Calculated properties

Task: estimate the DFT-LDA result for a neutral missing nitrogen atom (v<sub>N</sub>) (2-fold site) in Al<sub>2</sub>In<sub>4</sub>N<sub>3</sub>P<sub>3</sub> in Cm, No. 8 (36-atom cell, chemical potentials of the pure elements) (remark: doubtful: it includes the strain energy of another functional's geometry).
Answer: defect formation enthalpy ΔH<sub>f</sub> 2.6 eV

Task: estimate the HISS+SOC result for a MoTa<sub>2</sub>Ge<sub>2</sub>Si<sub>4</sub>(001) slab in C2, No. 5 (d<sub>slab</sub> = 6.6 Å).
Answer: average DOS within approximately ±0.2 eV of the Fermi level 0.512 states/eV per atom

Task: estimate the DFT (r2SCAN) result for a substitutional nickel impurity at the cobalt site (Ni<sub>Co</sub>) in ThCr2Si2-type Co<sub>2</sub>LaSi<sub>2</sub> in I4/mmm, No. 139 (substituted fraction x = 1/10).
Answer: average DOS within approximately ±0.4 eV of the Fermi level 0.628 states/eV per atom, electron spin polarization in an energy window around E<sub>F</sub> 19.20 %, net spin magnetic moment per cell 6.229 μB and largest single-site spin moment (m<sub>max</sub>) 0.820 μB

Task: estimate the hybrid DFT (HSE06) result for Rh<sub>5</sub>Mg<sub>2</sub>B<sub>2</sub>Ge in P4/mbm, No. 127.
Answer: average DOS within approximately ±0.4 eV of the Fermi level 0.146 states/eV per atom

Task: estimate the DFT (PBEsol) result for Al<sub>2</sub>Mn<sub>3</sub>B<sub>2</sub> in Cmmm, No. 65 (remark: doubtful).
Answer: E<sub>f</sub> -0.4 eV per atom

Q: What does DFT (r2SCAN) give for a Pd<sub>3</sub>Co(110) slab in P4/mmm, No. 123 (d<sub>slab</sub> = 5.7 Å)?
A: The net magnetization is 0.8 μ_B/atom.

Task: estimate the SevenNet-l3i5 (machine-learned potential) result for Ag<sub>2</sub>Au<sub>4</sub>Pd<sub>5</sub> in P-1, No. 2.
Answer: Hill shear modulus 35.75 GPa, Hill-averaged Young's modulus 98.69 GPa, isotropic Poisson ratio (VRH) 0.380, polycrystalline longitudinal elastic wave velocity v<sub>l</sub> 3.662 km/s, aggregate shear-wave velocity V<sub>S</sub> 1.610 km/s and elastic Debye temperature θ<sub>D</sub> 211.2 K

Q: What does DFT (r2SCAN) give for a substitutional yttrium impurity at the lanthanum site (Y<sub>La</sub>) (12-fold site) in SnAg<sub>2</sub>La<sub>5</sub> in I4/mcm, No. 140 (substituted fraction x = 1/20)?
A: The cell parameter a is 8.536 Å, the c is 13.68 Å, the average distance from the dopant site to its 12 nearest neighbors is 3.563 Å and the change in average atomic volume is -0.536 %.

Q: What does AM05 give for a neutral missing cobalt atom (v<sub>Co</sub>) in SnCuCoSc in F-43m, No. 216 (32-atom cell, chemical potentials of the pure elements) (remark: doubtful: it includes the strain energy of another functional's geometry)?
A: The defect formation enthalpy ΔH<sub>f</sub> is 0.1 eV.

Q: What does WC give for Au<sub>2</sub>NiLa in Cmcm, No. 63?
A: The average DOS within approximately ±0.2 eV of the Fermi level is 0.541 states/eV per atom.

Q: What does BEEF-vdW give for an Au<sub>2</sub>Co<sub>3</sub>Ta<sub>2</sub>(0001) slab in R-3m, No. 166 (d<sub>slab</sub> = 6.6 Å)?
A: The average DOS within approximately ±0.2 eV of the Fermi level is 0.793 states/eV per atom, the electron spin polarization in an energy window around E<sub>F</sub> is -24.61 % and the largest single-site spin moment (m<sub>max</sub>) is 1.491 μB.

Task: estimate the hybrid DFT (HSE06) result for a GaIn<sub>4</sub>Te<sub>5</sub>(100) slab in Immm, No. 71 (d<sub>slab</sub> = 8.6 Å).
Answer: average DOS within approximately ±0.2 eV of the Fermi level 0.288 states/eV per atom

Q: What does DFT (PBEsol) give for a substitutional tin impurity at the palladium site (Sn<sub>Pd</sub>) in In<sub>3</sub>Pd<sub>2</sub> in P-3m1, No. 164 (substituted fraction x = 1/12) (remark: doubtful)?
A: The substitution energy is 2.0 eV.

Q: What does DFT (PBEsol) give for Pt substituting for Al in MgAl2O4 in I41/amd (1 in 8)?
A: The net spin magnetic moment per cell is 0.999 μB and the largest single-site spin moment (m<sub>max</sub>) is 0.564 μB.

Q: What does DFT (r2SCAN) give for InAlPt<sub>4</sub>Hf<sub>4</sub>Sb<sub>2</sub> in I-4, No. 82?
A: The ρ is 12.48 g/cm³, the mean nearest-neighbour (NN) spacing is 2.688 Å, the cell parameter a is 6.294 Å, the c is 12.62 Å, the average distance between In and its 10 nearest neighbours is 2.988 Å and the average distance between Al and its 10 nearest neighbours is 2.939 Å.

Task: estimate the DFT (r2SCAN) result for a neutral Mg-on-Zn antisite in Mg3ZnO4 in Imm2 (32-atom cell, from the pure elements).
Answer: defect formation enthalpy ΔH<sub>f</sub> -2.7 eV

Task: estimate the RS-DDH result for AlSc<sub>4</sub>As<sub>3</sub>Se<sub>3</sub> in Pmm2, No. 25.
Answer: calculated band-gap energy 2.2 eV

Task: estimate the r²SCAN+rVV10 result for a substitutional potassium impurity at the lanthanum site (K<sub>La</sub>) in infinite-layer NiLaO<sub>2</sub> (substituted fraction x = 1/8) (remark: doubtful).
Answer: electron spin polarization in an energy window around E<sub>F</sub> 12.73 %

Task: estimate the r²SCAN+rVV10 result for Al3InB4Sb6As2 in Cm.
Answer: average distance between In and its 4 nearest neighbours 2.614 Å and average distance between Al and its 4 nearest neighbours 2.551 Å

Q: What does optB88-vdW give for a substitutional selenium impurity at the arsenic site (Se<sub>As</sub>) (site 3 of 3) in Al<sub>5</sub>GaAs<sub>4</sub>Sb<sub>2</sub> in P2, No. 3 (6.25% Se-doped)?
A: The calculated widest DOS gap near the Fermi level E<sub>F</sub> is 0.831 eV and the calculated highest occupied to lowest unoccupied eigenvalue gap is 0.000 eV.

Task: estimate the DFT (r2SCAN) result for a Ga<sub>2</sub>Ag<sub>2</sub>Ca(100) slab in P4/nmm, No. 129 (d<sub>slab</sub> = 8.6 Å) (remark: doubtful).
Answer: average DOS within approximately ±0.2 eV of the Fermi level 0.494 states/eV per atom

Q: What does r²SCAN+SOC give for a Ga<sub>6</sub>Mg<sub>2</sub>Ba(100) slab in Immm, No. 71 (d<sub>slab</sub> = 8.6 Å) (remark: doubtful)?
A: The average DOS within approximately ±0.2 eV of the Fermi level is 0.321 states/eV per atom.

Task: estimate the TM result for a substitutional lithium impurity at the silver site (Li<sub>Ag</sub>) in AgPd<sub>6</sub>Sb in P4/mmm, No. 123 (substituted fraction x = 1/4) (remark: doubtful: it includes the strain energy of another functional's geometry).
Answer: substitution energy -0.6 eV

Q: What does DFT (r2SCAN) give for a PtIrZr<sub>4</sub>(101) slab in P4/mcc, No. 124 (d<sub>slab</sub> = 6.3 Å)?
A: The work function is 3.7 eV.

Q: What does r²SCAN+D4 give for a substitutional sulfur impurity at the oxygen site (S<sub>O</sub>) in SrBa<sub>2</sub>SeO<sub>6</sub> in Fm-3m, No. 225 (substituted fraction x = 1/24)?
A: The calculated widest DOS gap near the Fermi level E<sub>F</sub> is 2.860 eV and the calculated highest occupied to lowest unoccupied eigenvalue gap is 2.860 eV.

Task: estimate the DFT (PBEsol) result for CuScB in Cmcm, No. 63.
Answer: E<sub>f</sub> -0.5 eV per atom

Task: estimate the optB86b-vdW result for Bi<sub>2</sub>SrO<sub>6</sub> in P6<sub>3</sub>/mcm, No. 193.
Answer: calculated widest DOS gap near the Fermi level E<sub>F</sub> 1.227 eV and calculated highest occupied to lowest unoccupied eigenvalue gap 1.227 eV
In the lab, Bi2SrO6 (P-31m) shows an optical gap of 2.0 eV (diffuse reflectance).

Q: What does AM05 give for tetragonal double perovskite AuAgCs<sub>2</sub>Cl<sub>6</sub> (remark: doubtful: it includes the strain energy of another functional's geometry)?
A: The E<sub>f</sub> is -1.1 eV per atom.

Q: What does DFT (r2SCAN) give for neutral hydrogen in an interstitial position (H<sub>i</sub>) in Pt<sub>14</sub>MoV in P4/mmm, No. 123 (32-atom cell, chemical potentials of the pure elements)?
A: The defect formation enthalpy ΔH<sub>f</sub> is 0.6 eV.

Q: What does hybrid DFT (HSE06) give for a neutral missing rhodium atom (v<sub>Rh</sub>) (site 1 of 2) in BiRh<sub>2</sub>MgO<sub>6</sub> in R3, No. 146 (40-atom supercell) (remark: doubtful: the average over energy may be far from the value at the Fermi level itself, and can even change the other way)?
A: The average DOS within approximately ±0.4 eV of the Fermi level is 0.105 states/eV per atom.

Task: estimate the DFT (PBEsol) result for a Cu<sub>2</sub>AuSiS<sub>4</sub>(100) slab in I-42m, No. 121 (d<sub>slab</sub> = 13.4 Å).
Answer: average DOS within approximately ±0.2 eV of the Fermi level 0.630 states/eV per atom

Q: What does DFT-LDA give for a sheet of AlSCl in P3m1, No. 156 (1L) (remark: doubtful)?
A: The ionization potential is 7.9 eV.